First-principles data

At the r2SCAN meta-GGA level, Ba4Pt in Pm-3m shows a plasma energy of 2.56 eV, an rms Fermi velocity ⟨v_F²⟩^(1/2) of 3.87 ×10⁵ m/s and a ρ·λ of 30.6 ×10⁻¹⁶ Ω m².
At the r2SCAN meta-GGA level, Co2HfZn in Fm-3m, #225 shows a plasma energy of 3.36 eV, an rms Fermi velocity ⟨v_F²⟩^(1/2) of 3.68 ×10⁵ m/s and a ρ·λ of 17.9 ×10⁻¹⁶ Ω m².
According to r²SCAN+rVV10, Sc4BiSb3 in I4/mmm has a plasma energy of 2.52 eV, an rms Fermi velocity ⟨v_F²⟩^(1/2) of 6.48 ×10⁵ m/s, a ρ·λ of 52.1 ×10⁻¹⁶ Ω m², an ωp,min of 2.46 eV, a maximum Drude plasma frequency of 2.62 eV and a ρλ along the most favorable axis of 48.2 ×10⁻¹⁶ Ω m².
At the r2SCAN meta-GGA level, InMg2Rh2 in Immm, #71 shows a plasma energy of 4.49 eV, an rms Fermi velocity ⟨v_F²⟩^(1/2) of 6.75 ×10⁵ m/s, a ρ·λ of 17.4 ×10⁻¹⁶ Ω m², an ωp,min of 3.84 eV, a maximum Drude plasma frequency of 5.39 eV and a ρλ along the most favorable axis of 12.9 ×10⁻¹⁶ Ω m².
At the r2SCAN meta-GGA level, Nb3SnV8 in P3m1, #156 shows a plasma energy of 2.50 eV, an rms Fermi velocity ⟨v_F²⟩^(1/2) of 2.13 ×10⁵ m/s, a ρ·λ of 17.9 ×10⁻¹⁶ Ω m², an ωp,min of 1.45 eV, a maximum Drude plasma frequency of 2.88 eV and a ρλ along the most favorable axis of 13.9 ×10⁻¹⁶ Ω m².
At the r2SCAN meta-GGA level, AuOTiZr2 in P4/mmm, #123 shows a plasma energy of 3.11 eV, an rms Fermi velocity ⟨v_F²⟩^(1/2) of 3.61 ×10⁵ m/s, a ρ·λ of 20.2 ×10⁻¹⁶ Ω m², an ωp,min of 2.28 eV, a maximum Drude plasma frequency of 3.45 eV and a ρλ along the most favorable axis of 17.0 ×10⁻¹⁶ Ω m².
At the r2SCAN meta-GGA level, CrPt9Al2 in P4/mmm shows a plasma energy of 3.42 eV, an rms Fermi velocity ⟨v_F²⟩^(1/2) of 2.73 ×10⁵ m/s, a ρ·λ of 12.9 ×10⁻¹⁶ Ω m², an ωp,min of 2.68 eV, a maximum Drude plasma frequency of 3.74 eV and a ρλ along the most favorable axis of 10.9 ×10⁻¹⁶ Ω m².
According to r2SCAN meta-GGA, Ag3GaMg3Zn2 in P-62m, #189 has a plasma energy of 5.81 eV, an rms Fermi velocity ⟨v_F²⟩^(1/2) of 9.02 ×10⁵ m/s, a ρ·λ of 14.3 ×10⁻¹⁶ Ω m², an ωp,min of 5.62 eV, a maximum Drude plasma frequency of 6.16 eV and a ρλ along the most favorable axis of 11.9 ×10⁻¹⁶ Ω m².
According to r2SCAN meta-GGA, Ag4Sb in I4/m, #87 has a plasma energy of 5.34 eV, an rms Fermi velocity ⟨v_F²⟩^(1/2) of 8.37 ×10⁵ m/s, a ρ·λ of 15.8 ×10⁻¹⁶ Ω m², an ωp,min of 4.80 eV, a maximum Drude plasma frequency of 5.59 eV and a ρλ along the most favorable axis of 14.9 ×10⁻¹⁶ Ω m².
At the r2SCAN meta-GGA level, RhSc2Si3 in Cm, #8 shows a plasma energy of 3.55 eV, an rms Fermi velocity ⟨v_F²⟩^(1/2) of 3.66 ×10⁵ m/s, a ρ·λ of 15.7 ×10⁻¹⁶ Ω m², an ωp,min of 3.12 eV, a maximum Drude plasma frequency of 3.96 eV and a ρλ along the most favorable axis of 12.5 ×10⁻¹⁶ Ω m².
At the r2SCAN meta-GGA level, Ag4Ca2LaSr in R-3m, #166 shows a plasma energy of 4.06 eV, an rms Fermi velocity ⟨v_F²⟩^(1/2) of 5.01 ×10⁵ m/s, a ρ·λ of 16.0 ×10⁻¹⁶ Ω m², an ωp,min of 3.94 eV, a maximum Drude plasma frequency of 4.11 eV and a ρλ along the most favorable axis of 15.4 ×10⁻¹⁶ Ω m².
At the r2SCAN meta-GGA level, FePt2 in I4/mmm shows a plasma energy of 7.10 eV, an rms Fermi velocity ⟨v_F²⟩^(1/2) of 6.98 ×10⁵ m/s, a ρ·λ of 7.69 ×10⁻¹⁶ Ω m², an ωp,min of 5.57 eV, a maximum Drude plasma frequency of 7.76 eV and a ρλ along the most favorable axis of 6.15 ×10⁻¹⁶ Ω m².